DFT results

LaAuIn2 in I4/mmm | r²SCAN | D(E_F): 0.48 per eV per atom
CuRu3O12 in R3c | r²SCAN+U | μ_Cu: -0.12 μ_B | μ_Ru: 0.15 μ_B
Fr2TaF7 in C2/c | r²SCAN | volume: 20 Å³ per atom
Ir2GaAl3 in Pmc21 | r²SCAN | incompressibility: 172 GPa
Pr2BiO2 in I4/mmm | r²SCAN | G-modulus: 32.1 GPa | Young's modulus: 83.1 GPa | Poisson coefficient: 0.29 | calculated density: 7.52 g/cc | bulk modulus (K): 66.2 GPa | universal anisotropy: 0.49
C18H8Cl2CuI2N2O2 in P2_1/c | r²SCAN+rVV10 | E_f: -0.1 eV per atom
Cs2La2HfSe6 in C2/m | r²SCAN+rVV10 | hull distance: 39 meV atom⁻¹ | cohesive energy (E_coh): 4.91 eV per atom | calculated density: 5.07 g/cc | formation energy per atom including spin-orbit coupling: -1.920 eV per atom
Y8GeTe3Se3 in R-3m | r²SCAN+rVV10 | G-modulus: 38.2 GPa | Young's modulus: 96.2 GPa | Poisson coefficient: 0.26 | calculated density: 5.64 g/cc | bulk modulus (K): 66.1 GPa | universal anisotropy: 1.1
Cs2Se5 in P212121 | r²SCAN+rVV10 | dE_g/dP: -51.4 meV/GPa | calculated band gap volume deformation potential: 0.72 eV | calculated direct-gap volume deformation potential a_V: 0.72 eV | bulk modulus (K): 13.9 GPa
Mg2AuZn in Cmcm | r²SCAN | average partial charge on magnesium by Bader partitioning: 1.55 e | average partial charge on gold by Bader partitioning: -2.62 e | average partial charge on zinc by Bader partitioning: -0.47 e
CaNi2P2 in P4/nmm | r²SCAN | reflectance at a wavelength of 450 nm: 34 % | reflectance at a wavelength of 550 nm: 47 % | reflectance at a wavelength of 633 nm: 56 % | reflectance at a wavelength of 650 nm: 57 %
K4P2Se6·4H2O in Cmce | HSE06 | calculated lowest direct bandgap: 3.04 eV | calculated E_g^SOC: 2.96 eV